First-principles data

* K3Mn2Br8 in R-3m: r2SCAN+U+rVV10 μ_0M_s 0.24 T, spin polarization at the Fermi level 100 %
* ordered Nb2Sn0.5Ge0.5C in P-6m2: r2SCAN meta-GGA Im ε_inter at ħω = 3 eV 18, Im ε_inter at ħω = 5 eV 12
* Ta6CrRu5 in Cmmm: r2SCAN meta-GGA ρλ along the worst axis 16.6 ×10⁻¹⁶ Ω m², current spin polarisation P 13 %
* LaRhF7 in P2_1/c: r2SCAN meta-GGA maximum sphere-projected spin moment 0.58 μB, altermagnetic stabilisation energy, min E_other − min E_AM -2.3 meV per magnetic atom
* Ca2Pd3AgAl4 in P-4m2: r2SCAN meta-GGA spectral reflectance R(λ) at 450 nm 66 %, spectral reflectance R(λ) at 550 nm 71 %, spectral reflectance R(λ) at 633 nm 75 %, spectral reflectance R(λ) at 650 nm 77 %
* BaDy2MnO5 in Pnma: r2SCAN+U electron effective mass m_n* (density of states) 1.9 m_e, electron effective density of states (Nc) at room temperature 6.7e+19 per cm³, gap to the next-higher conduction band in the same spin channel 0.51 eV, effective mass (holes) 5.4 m_e, valence band DOS mass 7.6 m_e, effective density of states at the valence band edge at room temperature 5.3e+20 per cm³
* Y6Mg5Ga in Cmmm: r2SCAN meta-GGA E_form -0.21 eV atom⁻¹
* CsLaTeBr2 in Cmcm: r2SCAN+rVV10 magnitude of e²qQ/h at the Br site 42.4 MHz, highest NQR transition frequency for Br 21.3 MHz